Q: What does r2SCAN+U give for TiW₃O₈ in P3m1, trigonal (temperature: 300, grain: 50)?
A: The phonon thermal conductivity κ_ph in the direction where it is highest, from the Boltzmann equation with r2SCAN+U at 300 K is 16.21 W/(m·K), the average lattice thermal conductivity of the isotopically pure crystal at 300 K (BTE, r2SCAN+U) is 14.32 W/(m·K), the relative weight of four-phonon processes in the scattering of heat-conducting phonons at 300 K (r2SCAN+U Boltzmann transport) is 2.5 %, the MFP above which phonons contribute half of κ_L at 300 K from the Boltzmann transport equation with r²SCAN+U is 107.8 nm, the BTE-calculated LTC along the a axis at 300 K using r2SCAN+U is 16.21 W/(m·K) and the κ_lat,b (300 K, BTE, r²SCAN+U) is 16.21 W/(m·K).